Computed values

| compound | case | method | remark | complex binding energy for (Sr_Hf–W_Hf)^{••} from Sr_Hf^{×} + W_Hf^{••} (> 0 is attractive) [eV] |
|---|---|---|---|---|
| m-HfO2 | Sr–W defect pair (Sr_Hf–W_Hf) | PBE0 | the host may rearrange around Sr_Hf–W_Hf(+2); the host may rearrange around Sr_Hf(0) | 0.43 |